Y2Au4Ga3Ge [P-4m2, #115] was studied in r²SCAN, where its shortest Au–Ga distance equals 2.46 Å, its shortest Au–Ge distance equals 2.62 Å and its shortest Y–Ga distance equals 3.22 Å. NdAuGe [P63mc, #186] was studied in r²SCAN, where its 11 component of the elastic stiffness tensor in Voigt notation equals 182 GPa, its 12 component of the elastic stiffness tensor in Voigt notation equals 78.2 GPa, its 13 component of the elastic stiffness tensor in Voigt notation equals 67.0 GPa, its 33 component of the elastic stiffness tensor in Voigt notation equals 93.5 GPa and its 44 component of the elastic stiffness tensor in Voigt notation equals 49.2 GPa. CsCeO(AsO4) [C2/c, #15] was studied in r²SCAN, where its EFG tensor eigenvalue Vzz for Cs equals -8.67 ×10²¹ V/m², its electric field gradient asymmetry η at the cesium nucleus equals 0.62, its absolute value of the nuclear quadrupole coupling constant of cesium equals 0.719 MHz, its highest Cs NQR frequency equals 0.148 MHz, its EFG tensor eigenvalue Vzz for Ce equals 27.6 ×10²¹ V/m² and its electric field gradient asymmetry η at the cerium nucleus equals 0.58. Zr5Sb [Cmmm, #65] was studied in r²SCAN, where its bandgap calculated with spin–orbit coupling (SOC) equals 0.00 eV. Within r²SCAN+rVV10, RbCeGaS4 [P21/m] is found to have a computed bandgap of 0.5 eV. Within r²SCAN, BaRhInGe [P4/nmm] is found to have an E_form of -0.7 eV/atom. Within r²SCAN + spin-orbit coupling, Tl2MnF6 [Fm-3m, #225] is found to have a Mn orbital moment for magnetization along the c axis of -0.017 Bohr magnetons and a Mn orbital magnetic moment (spin quantization axis along a) of -0.017 Bohr magnetons. MgIrPt2 [Cmmm, #65] was studied in r²SCAN, where its reflectance at 450 nm equals 64 %, its reflectance at 550 nm equals 70 %, its reflectance at 633 nm equals 69 % and its reflectance at 650 nm equals 69 %.